Calculated properties

[r²SCAN] tetragonal PSe2SiZr2 in P-4m2, tetragonal: D_calc = 5.46 g/cm^3, ΔE vs. competing phases = 27 meV atom⁻¹, atomization energy per atom = 5.36 eV per atom, Fermi-level density of states = 0.22 per eV per atom
[r²SCAN] orthorhombic Bi2O5Ti in Cmc21, orthorhombic: D_calc = 7.30 g/cm^3, ΔE vs. competing phases = 13 meV atom⁻¹, atomization energy per atom = 4.98 eV per atom
[r²SCAN] rhombohedral CKNb2S2 in R-3m, rhombohedral: D_calc = 5.05 g/cm^3, ΔE vs. competing phases = 144 meV atom⁻¹, atomization energy per atom = 5.57 eV per atom, Fermi-level density of states = 0.39 per eV per atom
[r²SCAN] Ir3PdSb4 in P63/mmc: D_calc = 12.26 g/cm^3, atomization energy per atom = 4.74 eV per atom, Fermi-level density of states = 0.46 per eV per atom